When Hf2Cu2Ga3 in Cmcm, no. 63 is calculated with r2SCAN, the mean interband ε″ (800–2500 nm) is 37. When NpPS in Cm is calculated with r2SCAN, the formation enthalpy is -1.62 eV/atom. We ran r2SCAN on Li2MnRhO6 in C2, no. 5 and found that its average volume per atom is 10.2 Å3/atom. We ran r2SCAN on RaRhF5 in Immm and found that its Bader volume averaged over Ra sites is 26.4 Å^3, its Bader volume averaged over Rh sites is 12.2 Å^3 and its Bader volume averaged over F sites is 13.3 Å^3. When RbNdGeS4 in P21/m, no. 11 is calculated with r²SCAN+rVV10, the average volume per atom is 26.5 Å3/atom. We ran r2SCAN on Cs2AuIF8 in Immm, no. 71 and found that its elastic tensor component C44 is 5.9 GPa, its elastic tensor component C55 is 9.5 GPa and its elastic tensor component C66 is 6.0 GPa. When Mg5RhCu in Cmcm is calculated with r2SCAN, the principal component of the electric field gradient at the rhodium site is -3.50 ×10²¹ V/m², the EFG asymmetry parameter η at the Rh site is 0.95, the principal component of the electric field gradient at the copper site is 2.21 ×10²¹ V/m², the EFG asymmetry parameter η at the Cu site is 0.46, the Cu quadrupolar coupling magnitude is 11.8 MHz and the maximum copper nuclear quadrupole resonance (NQR) frequency is 6.08 MHz. When ScZr2Ru3 in P-3m1, no. 164 is calculated with r2SCAN, the bare intraband plasma frequency ħω_p is 5.19 eV, the lowest of the three principal unscreened plasma energies is 5.12 eV, the lowest bulk plasmon energy is 11.61 eV, the absorptance averaged over the solar spectrum in the opaque limit is 46 %, the daylight transmittance of a 10 nm film is 24 % and the spectral extent of optical hyperbolicity is 0.00 eV.